the gas-phase ion-pair formation e⁻ + MnO2F → MnO2⁺ + F⁻ + e⁻
functional: ωB97M-V//ωB97X-D3(BJ)
remark: not checked against measurements; the double hybrid and the other functionals disagree; a ground state's spin is unsure
minimum energy thermochemically required for the reaction at 0 K: 11.21 eV

gas-phase dissociative electron attachment e⁻ + BH2(OtBu) → BH2⁻ + OtBu
functional: r2SCAN-D4//ωB97X-D3(BJ)
remark: not checked against measurements; a ground state's spin is unsure
minimum energy thermochemically required for the reaction at 0 K: 5.22 eV

the gas-phase dissociative ionization e⁻ + WCl3(NH2) → WCl3 + NH2⁺ + 2 e⁻
functional: r2SCAN-D4//ωB97X-D3(BJ)
remark: not checked against measurements
minimum energy thermochemically required for the reaction at 0 K: 14.66 eV

the gas-phase dissociative ionization e⁻ + SiOCl2 → SiOCl⁺ + Cl + 2 e⁻
functional: B2GP-PLYP-D3(BJ)//ωB97X-D3(BJ)
remark: not checked against measurements
minimum energy thermochemically required for the reaction at 0 K: 13.50 eV

gas-phase electron-impact dissociative ionization e + MoF₅(NH₂) → MoF₄(NH₂)⁺ + F + 2e
functional: B2GP-PLYP-D3(BJ)//ωB97X-D3(BJ)
remark: not checked against measurements
minimum energy thermochemically required for the reaction at 0 K: 12.61 eV

gas-phase DEA reaction SiClBr₂ + e⁻ → SiBr₂ + Cl⁻
functional: ωB97M-V//ωB97X-D3(BJ)
remark: not checked against measurements
minimum energy thermochemically required for the reaction at 0 K: -0.83 eV

gas-phase ion-pair dissociation e⁻ + SnClI → SnI⁺ + Cl⁻ + e⁻
functional: ωB97M-V//ωB97X-D3(BJ)
remark: not checked against measurements
minimum energy thermochemically required for the reaction at 0 K: 7.25 eV

gas-phase DEA reaction ZrCl₂Br₂ + e⁻ → ZrCl₂Br + Br⁻
functional: ωB97M-V//ωB97X-D3(BJ)
remark: not checked against measurements
minimum energy thermochemically required for the reaction at 0 K: 0.85 eV

gas-phase dissociative ionization e⁻ + GeMe(CF3) → GeMe⁺ + CF3 + 2 e⁻
functional: B2GP-PLYP-D3(BJ)//ωB97X-D3(BJ)
remark: not checked against measurements
minimum energy thermochemically required for the reaction at 0 K: 9.71 eV

the gas-phase dissociative ionization e⁻ + HfF3Cl → HfF2Cl + F⁺ + 2 e⁻
functional: ωB97M-V//ωB97X-D3(BJ)
remark: not checked against measurements
minimum energy thermochemically required for the reaction at 0 K: 24.34 eV

gas-phase electron-impact dissociative ionization e + MnOF → MnF⁺ + O + 2e
functional: PBE0-D3(BJ)//ωB97X-D3(BJ)
remark: not checked against measurements
minimum energy thermochemically required for the reaction at 0 K: 12.01 eV

the gas-phase dissociative electron attachment e⁻ + WO2H2 → W(O)H2⁻ + O
functional: CCSD(T)//ωB97X-D3(BJ)
remark: not checked against measurements; some of this molecule's thresholds have a large triples correction; a ground state's spin is unsure
minimum energy thermochemically required for the reaction at 0 K: 6.13 eV